Calculated properties

## the gas-phase dissociative ionization e⁻ + OsH2 → OsH⁺ + H + 2 e⁻
PBE0-D3(BJ)//ωB97X-D3(BJ) results
remark: not checked against measurements
thermodynamic threshold (T = 0 K): 10.97 eV

## fragmentation of vapor-phase HfH<sub>3</sub>(SH) on electron capture into a structurally rearranged HfH<sub>2</sub>(SH)⁻ ion and a neutral hydrogen atom
PBE0-D3(BJ)//ωB97X-D3(BJ) results
remark: not checked against measurements
thermodynamic threshold (T = 0 K): -0.07 eV

## electron-impact cracking of TiOF<sub>2</sub> gas to TiOF⁺ + F + 2e⁻
r²SCAN-D4//ωB97X-D3(BJ) results
remark: not checked against measurements
thermodynamic threshold (T = 0 K): 14.18 eV

## gas-phase electron-impact dissociative ionization e + MgF(NH<sub>2</sub>) → MgF⁺ + NH<sub>2</sub> + 2e
ωB97M-V//ωB97X-D3(BJ) results
remark: not checked against measurements
thermodynamic threshold (T = 0 K): 11.36 eV

## reaction SiF(NH<sub>3</sub>)(g) + e⁻ → SiF⁻(g) + NH<sub>3</sub>(g)
r²SCAN-D4//ωB97X-D3(BJ) results
remark: not checked against measurements
thermodynamic threshold (T = 0 K): -0.14 eV

## the gas-phase dissociative ionization e⁻ + GeMe3(vinyl) → GeMe2(vinyl)⁺ + CH3 + 2 e⁻
PBE0-D3(BJ)//ωB97X-D3(BJ) results
remark: not checked against measurements
thermodynamic threshold (T = 0 K): 9.48 eV

## the gas-phase dissociative electron attachment e⁻ + SiCl2(NEt2) → SiCl2 + NEt2⁻
B2GP-PLYP-D3(BJ)//ωB97X-D3(BJ) results
remark: not checked against measurements
thermodynamic threshold (T = 0 K): 1.66 eV

## the gas-phase dissociative electron attachment e⁻ + Ti(NMe2)2 → Ti(NMe2) + NMe2⁻
B2GP-PLYP-D3(BJ)//ωB97X-D3(BJ) results
remark: not checked against measurements; a ground state's spin is unsure
thermodynamic threshold (T = 0 K): 3.16 eV